First-principles data

1. Pb3Ba (space group R-3m), uniaxial strain ε = +2.25% along [0001]: PBEsol+D3(BJ) electronic DOS in a window of about ±0.4 eV centered on the Fermi energy 0.513 states/eV per atom
2. BiLuO4 (space group P21/c): hybrid DFT (HSE06) cell volume per atom 13.1 Å³/atom
3. Fe7Mn (space group Fm-3m): SevenNet-l3i5 (machine-learned potential) compression modulus 113 GPa
4. GaCrSe3 (space group P21/m), nonmagnetic calculation: r2SCAN+rVV10 energy relative to the FM-initialized state 1522 meV per Cr atom
5. MoTa4Hf (space group Amm2): MACE-MPA-0 (machine-learned potential) compression modulus 182 GPa
6. La6GeTe3S2 (space group C2/m), uniaxial strain ε = +2.4% along [010]: HSE12s+SOC calculated Eg 0.00 eV
7. Cs2NaLi2Br5 (space group P-1): DFT-PBEsol cell volume per atom 33.0 Å³/atom
8. COTe (space group R3m), at 0.5 GPa: HSE06+BSE binding energy of the first direct exciton 2.369 eV, energy of the first bright exciton 3.228 eV
9. CdSn3S4 (space group P-43m): GW (G₀W₀@HSE06) energy at which optical absorption first reaches 10 per micrometre 1.993 eV, power reflection coefficient at 589 nm 28.01 %, 589 nm refractive index 3.155, 589 nm extinction coefficient 0.515, 193 nm refractive index 1.728, 193 nm extinction coefficient 2.171
10. Lu3S4 (space group I-43d): MACE-MPA-0 (machine-learned potential) longitudinal wave velocity of the polycrystalline aggregate 3.978 km/s, transverse elastic wave velocity in the polycrystal 2.107 km/s, elastic-constant Debye temperature TD 261.4 K
11. Mg2SnS2Te (space group I4/mmm): PET-MAD-S 1.6 (machine-learned potential) heat of formation -0.95 eV/atom
12. BC8 C: PET-MAD-S 1.6 (machine-learned potential) total energy with respect to the C2/m structure 533.9 meV/atom